Task: estimate the PBEsol ΔSCF on r2SCAN+rVV10 geometries result for an N atom (in C4H12N2P; bonded to 2 C and P; one of 2 alike) of the adsorbed product of the step O-H* + P(NMe2)3 → O-P(NMe2)2* + HNMe2 on α-cristobalite SiO2(101) with 4.9 single silanols per nm² (coverage 0.61 per nm²) (remark: not checked against measurements; the product may have lower forms).
Answer: core-level N 1s binding-energy shift (relative to N bonded to 2 C and P in gaseous P(NMe2)3) 0.72 eV

Q: What does HSE06 ΔSCF on r2SCAN+rVV10 geometries give for an N atom (in N2, which has no bond to the surface; bonded to N; one of 2 alike) of reacted N2O (split into N2 (with no bond to the surface) and O (on Si)) on (100)-oriented Si0.5Ge0.5 with a bare surface (tilted dimers, p(2×2) superstructure) (areal coverage of 0.82 per square nanometer) (remark: not checked against measurements; one random arrangement of the alloy; other products may be lower; less sure, as electrons probably drifted into a level that the hole pulls down; a charge-transfer final state, so the main line may lie higher)?
A: The N 1s binding energy minus that of N bonded to N in gaseous N2O is -2.33 eV.

Task: estimate the PBEsol ΔSCF on r2SCAN+rVV10 geometries result for an N atom (bonded to 2 C and Si, and to Si of the surface; one of 2 alike) of intact adsorbed SiH2(NEt2)2 on clean Si(100)-p(2×2) surface with asymmetric dimers (areal coverage of 0.42 per square nanometer) (remark: not checked against measurements; partly dissociated, with a bond stretched by over 18%; at best metastable, as a reacted form is lower).
Answer: core-level N 1s binding-energy shift relative to N bonded to 2 C and Si in gaseous SiH2(NEt2)2 0.35 eV

Q: What does r2SCAN ΔSCF on HSE06 geometries give for an N atom (bonded to 1 Si at 1.94 Å and 3 Ga at 1.98 to 2.12 Å; 1.9 Å from the defect's centre; 0.6 Å into the GaN from the interface at the N face (000-1) of GaN) at a Si dangling bond (backed by three N) (charge +1; 0.6 Å into the amorphous Si3N4 from the interface at the N face (000-1) of GaN) in a stack of GaN with Si3N4 films on its polar faces (remark: atoms' shifts narrowly missed their lab check; one small model of the interface)?
A: The N 1s core-level shift (CLS) referenced to the same atom in the defect-free cell is 1.76 eV.

Task: estimate the PBEsol ΔSCF on r2SCAN+rVV10 geometries result for an N atom (in C6H18HfN3; bonded to 2 C and Hf, and to Hf of the surface; one of 2 alike) of the adsorbed product of the step O-H* + HfCp(NMe2)3 → O-Hf(NMe2)3* + CpH on hydroxyl-covered monoclinic HfO2(-111) with OH densities of 2.3 nm⁻² (terminal) and 2.3 nm⁻² (bridging) (areal coverage of 0.76 per square nanometer) (remark: not checked against measurements; the product may have lower forms).
Answer: N 1s CLS referenced to N bonded to 2 C and Hf in free CpHf(NMe2)3, average of 3 like atoms 0.15 eV

Q: What does HSE06 ΔSCF on r2SCAN+rVV10 geometries give for an N atom (in a molecule with no bond to the surface; bonded to 2 C and Ta; N-C 1.44 to 1.45 Å, N-Ta 2.03 Å; one of 4 alike) of intact adsorbed Ta(NMe2)5 on α-Al2O3 (0001) (hydroxylated, bridging OH: 15.3 nm⁻²) (areal coverage of 0.73 per square nanometer) (remark: not checked against measurements)?
A: The nitrogen 1s core-level binding-energy shift relative to N bonded to 2 C and Ta in gaseous Ta[N(CH3)2]5, mean of 4 atoms of this kind is -0.79 eV.